formula; symmetry; case; method; remark; result
SrMgAg2In2; P-3m1, no. 164; -; SG4; -; formation energy from the elements -0.27 eV atom⁻¹
Mg4RhCu; I422, no. 97; +6.75% shear strain between [110] and [001]; r2SCAN; without LO-TO splitting; highest phonon wavenumber at q = 0 (without LO–TO splitting) 305 1/cm
MgYCu2Ga2; P-3m1; -; rev-vdW-DF2; -; theoretical E_gap 0.00 eV
Ir2Cu2Ag; C2/m; -; PBEsol; doubtful: it relaxed to a cell whose proportions differ from the given one's by over 8%; "elastic stiffness c33 337.6 GPa; elastic stiffness c44 64.91 GPa; ν_H 0.309; isotropic aggregate V_P 4.781 km/s; transverse sound velocity v_t of the polycrystalline aggregate 2.513 km/s; Debye temperature Θ_D from the average sound velocity 350.3 K"